Simulation summary

* amorphous InGaZnO4, In atom (bonded to 5 O at 2.08 to 2.21 Å), defect-free, quenched sample 7: r2SCAN (remark: such values missed their lab check, which had only other elements; a learned potential made the glass) ¹¹⁵In NMR quadrupolar coupling parameter C_Q 289 MHz, quadrupole asymmetry parameter η 0.54
* indium monophosphide (InP), lanthanum replacing indium, neutral, 1e20 defects/cm³, 300 K, relaxation-time approximation: r2SCAN + T-matrix and Boltzmann transport (remark: this method missed its lab check) frequency below which phonons contribute 50% of κ_L 1.8 THz, MFP below which phonons contribute 50% of the lattice thermal conductivity 170 nm
* amorphous SiO2 with 4.1 OH per nm², band of the O-H stretch of weakly hydrogen-bonded OH bonded to Si (3 modes per cell) at the reacting site after the step O-H* + HfCl4 → O-HfCl3* + HCl, 1.5 nm² cell: PBEsol (remark: such values missed their lab check in r2SCAN+rVV10; one small patch, and a learned potential made the glass; the product may have lower forms) intensity-weighted ⟨ν̃_harm⟩ 3560 cm-1
* amorphous In-Ga oxide (In:Ga = 1:1), O atom (bonded to 3 In and 1 Ga; 3.26 Å from the defect) at interstitial H (charge -1; as H on metal; nearest metals Ga at 1.6 Å, In at 1.9 Å, Ga at 2.7 Å, In at 2.9 Å and Ga at 3.0 Å): HSE06 on r2SCAN geometries (remark: such values missed their lab check; a learned potential made the glass; usually not the lowest form at this charge; the sign means little, as η is near 1) ¹⁷O C_Q -2.59 MHz
* elemental silicon (Si), aluminum–vacancy pair (V_{Si}–Al_{Si}), charge -1, spin 1, about D3d symmetry, nucleus: Si with 3 Si at 2.35 to 2.41 Å and 1 Al at 2.76 Å, with the most spin, mean of 6 alike: HSE06 (remark: the ground state is unsure; the isotropic part lacks core polarization) isotropic part of the ²⁹Si hyperfine tensor -87.9 MHz, anisotropic ²⁹Si hyperfine constant b (A∥ = a + 2b) -10.6 MHz
* one added water molecule (whole or as two hydroxyls) in amorphous In-Zn oxide (In:Zn = 1:1), at a site beside a void where it rests at charge 0 as two hydroxyls, with O bonded to Zn at 1.99 Å, Zn at 2.10 Å, In at 2.30 Å, and O bonded to In at 2.15 Å, In at 2.23 Å: DD-PBE0 (remark: a learned potential made the glass; not checked against measurements, and a related check on crystals missed; one site in one model) E(2 OH) − E(intact molecule) -0.46 eV
* monoclinic HfO2 in P21/c, In on Hf's site next to a vacancy of O, charge -2, spin 1/2, on the O site with 3 Hf at a mean 2.08 Å, about C1 symmetry, nucleus: Hf with 7 O at 2.05 to 2.23 Å, 3.42 Å from the atom with the most spin: HSE06 local spin population from Voronoi analysis 0.013 electrons, s contribution to the site's PAW-sphere spin magnetisation 0.001 electrons, d-projected spin magnetization within the atom's PAW sphere 0.012 electrons
* bare (110) face of molybdenum, reaction MoCl5 → MoCl4* + Cl* at a full inhibitor layer of methanethiol (bound by MeSH → CH3S* + ½ H2; 7.8 per nm²), less one molecule per cell,, 1.54 nm² cell: r2SCAN+rVV10 (remark: not checked against measurements; from a constrained structure, not a true saddle; the inhibitors move aside, over an unknown barrier) E_TS relative to the separated reactants -1.84 eV
* single gas-phase pair of neutral F and Si atoms, lowest electronic state found: scalar-relativistic r2SCAN ε_HOMO(R = 1.4 Å) -3.76 eV
* atomic Cl adsorbed on bare tetragonal SrTiO3(001), SrO-ended, coverage 0.83 per nm²: r2SCAN+rVV10 (remark: the real surface's reconstruction is left out) surface deformation energy 0.88 eV, adsorbate-surface interaction energy relative to the deformed fragments -3.28 eV, nonlocal correlation contribution to the adsorption energy (dispersion) -0.09 eV, adsorption-induced change in zero-point energy 0.02 eV, maximum harmonic frequency of the adsorbate 190 cm-1
* Ge in place of one Cu atom 3.6 Å below the Cu(100) surface: rev-vdW-DF2 (remark: this method missed its lab check on pure metals) E_f(Ge_Cu) with respect to solid Ge and Cu 0.01 eV, solute segregation energy (zero at the corresponding site 5.4 Å deep, negative where this site is more stable) 0.02 eV
* WSi2 in I4/mmm, Ru migration by the interstitial mechanism: r2SCAN (remark: not checked against measurements) migration energy in the (001) plane 2.77 eV, activation energy for migration in three dimensions 3.18 eV
* (O2)_i in amorphous In–Ga–Zn–O (In:Ga:Zn = 3:1:1), at a site beside a void where it rests at charge 0 as a triplet O2 molecule, with O bonded to no metal, and O bonded to no metal, Fermi level at the conduction band minimum, against O2 gas: HISS (remark: a learned potential made the glass; not checked against measurements, and a related check on crystals missed; without dispersion; one site in one model; includes a lasting rearrangement of the glass) E^f (q = -1) 0.35 eV, E^f (q = -2) -0.48 eV
* the aqueous cleavage of the Si-Si bond of SiHF-Si on an edge of a ten-atom cage cut from silicon and capped with H, as on a (100) face (a cluster model of silicon) by OH⁻, 3 further explicit waters, etchant at 1 mol/L, associative path: ωB97M-V/SMD//B3LYP-D4 (remark: this method missed its lab check) reactant complex (RC) electronic energy relative to infinitely separated reactants -30.8 kJ mol⁻¹, electronic energy of the first transition state (Si–O bond formation with 2 hydrogen transfers) with respect to the isolated reactants -26.2 kJ mol⁻¹, electronic energy of the first intermediate (adduct) relative to the separated reactants -103.0 kJ mol⁻¹, electronic energy change from the isolated reactants to the second intermediate (bond cleaved, center bearing a new group) -91.5 kJ mol⁻¹, electronic energy of the third transition state (hydrogen transfer) with respect to the separated reactants -68.1 kJ mol⁻¹, electronic energy of the product complex relative to the isolated reactants -155.6 kJ mol⁻¹
* sinoite (disilicon dinitride oxide), vacancy–oxygen defect pair (V_{Si}–O_{N}), charge 0, spin 1/2, about C1 symmetry, nucleus: Si with 1 O at 1.62 Å and 3 N at 1.70 to 1.89 Å, 3.08 Å from the atom with the most spin: HSE06 (remark: the isotropic part lacks core polarization) isotropic part of the ²⁹Si hyperfine tensor -26.3 MHz, anisotropic ²⁹Si hyperfine constant b (A∥ = a + 2b) -3.41 MHz
* W(110) (clean surface), ordered monolayer of the phosphonic acid C12H27O3P (R-PO(OH)2 → RPO3* + H2, R = dodecyl): r2SCAN+rVV10 on rev-vdW-DF2 geometries (remark: not checked against measurements; a small difference, which magnifies errors) differential reaction energy per molecule from 3.54 to 4.04 molecules/nm² (negative = favorable) -5.0 eV, differential reaction energy per molecule from 4.04 to 4.72 molecules/nm² (negative = favorable) -4.8 eV
* fcc Al(111) with an O coverage of 8.1 atoms/nm², randomly deposited and annealed, mean of 2 samples, 111 Å² surface cell: r2SCAN d_Al-O (mean, added atom–substrate bonds) 1.82 angstrom
* an antiparallel bilayer of HfS2 sliding from AbC AcB to AbC BaC stacking, under a vertical pressure of 2 GPa, sites lettered from the bottom, anions in capitals: optB86b-vdW (remark: not checked against measurements; sensitive to the choice of valence shells) shear-type domain boundary energy (Frenkel-Kontorova) 0.910 eV/nm, FK-model line energy of a tensile stacking boundary 1.416 eV/nm, tensile soliton width (Frenkel-Kontorova model) 5.38 nm
* sodium- and boron-codoped wurtzite ZnO, with 4.17% and 4.17% of cation sites occupied, respectively, stress-free, one quasi-random Zn44Na2B2O48 cell, single domain: LDA (remark: not checked against measurements) C11 214 GPa, C12 132 GPa, C13 118 GPa, C33 235 GPa, C44 39 GPa
* Ir65Al35 in amorphous form, melt-quenched: r2SCAN on PBEsol geometries (remark: a learned potential made the glass) electronic DOS N(ε_F) per atom 0.60 states/(eV atom)
* tetragonal (P42/nmc) Hf0.5Zr0.5O2 co-doped with 12.5 at.% Ga and 12.5 at.% Nb (cation basis), stress-free, one quasi-random Hf12Zr12Ga4Nb4O64 cell: LDA (remark: not checked against measurements; the tetragonal cell is distorted, and is tetragonal only on average) average high-frequency dielectric constant ε_∞ 5.46
* cubic scandium sesquioxide in Ia-3, boron interstitial: HSE06 nearest-neighbour B–O distance, charge state +3 1.48 angstrom, nearest-neighbour B–O distance, charge state +1 1.40 angstrom, nearest-neighbour B–O distance, charge state 0 1.45 angstrom, nearest-neighbour B–O distance, charge state -1 1.50 angstrom
* bare NiSi(010), in the setting Pnma, whose b is the shortest axis, surface Ni atom (bonded to 3 Si, and to N of the adsorbate; level with the adsorbate-free surface's top heavy atom) beside intact adsorbed NO, coverage 0.89 per nm²: r2SCAN+rVV10 (remark: the thin slab distorts; the surface is metastable, as it has a lower form; at best metastable, as a reacted form is lower) Ni-Si bond length (min) 2.24 angstrom, Ni-Si bond length (max) 2.29 angstrom, Ni–N bond length to the adsorbate 1.91 angstrom
* extra La atom in H-free amorphous silicon oxycarbide with 9% C, charge 0, mean over cells' lowest sites: r2SCAN (remark: the glass is a bond-switching model) q_Bader(La) 1.87 e, spin moment of the whole cell (N↑ − N↓) 1 μB